Calculated properties

Formula; System; Functional; Closest O-W approach [Å]; net atomic charge of the O solute from Bader analysis [e]; V_Voronoi(O solute) [Å3]
asymmetric Σ75 boundary between bcc W grains with (3 -4 0) and (2 -11 10) boundary planes, misorientation 52.2°, with an interstitial O atom; site no. 38 of 117 in order of increasing energy from a machine-learning potential, 0.66 solutes per nm²; r2SCAN; 2.08; -1.29; 11.5